DFT results

Formula; System; Method; Remark; Result
freestanding (101)-oriented ZrO2 thin film 8 cation layers thick, cut from the ferroelectric orthorhombic Pca2_1 phase; polar axis c, in-plane lattice relaxed, with areas as cut, with 1 × (OH⁻ added on the positive face and H⁺ added on the negative face) per 37 Å² cell; r2SCAN+rVV10; not checked against measurements; "mean bond length of O bound to 2 cations (at the polarization's negative face) 1.98 Å; mean Bader charge of O bound to 2 cations (at the polarization's negative face) -1.25 e; mean bond length of O bound to 3 cations (at the polarization's negative face) 2.14 Å; mean Bader charge of O bound to 3 cations (at the polarization's negative face) -1.32 e; mean bond length of OH bound to 2 cations (at the polarization's negative face) 2.23 Å; mean Bader charge of OH bound to 2 cations (at the polarization's negative face) -0.71 e"
a free-standing (101) film of 8 cation layers cut from polar orthorhombic (Pca21) HfO2; polar axis c, with 1 × (Cl⁻ added on the positive face and H⁺ added on the negative face) per 36 Å² cell; r2SCAN+rVV10; not checked against measurements; "mean bond length of O bound to 2 cations (at the polarization's negative face) 1.97 Å; mean Bader charge of O bound to 2 cations (at the polarization's negative face) -1.25 e; mean bond length of O bound to 3 cations (at the polarization's negative face) 2.13 Å; mean Bader charge of O bound to 3 cations (at the polarization's negative face) -1.32 e; mean bond length of OH bound to 2 cations (at the polarization's negative face) 2.22 Å; mean Bader charge of OH bound to 2 cations (at the polarization's negative face) -0.70 e"
a free-standing (011) film of 6 cation layers cut from polar orthorhombic (Pca21) Hf0.5Zr0.5O2; polar axis c, Hf and Zr in alternate planes, bare; r2SCAN+rVV10; "not checked against measurements; it may have no barrier to the lower form; only metastable"; "mean bond length of O bound to 2 cations (at the polarization's positive face) 2.01 Å; mean Bader charge of O bound to 2 cations (at the polarization's positive face) -1.25 e; mean bond length of O bound to 3 cations (at the polarization's positive face) 2.16 Å; mean Bader charge of O bound to 3 cations (at the polarization's positive face) -1.33 e"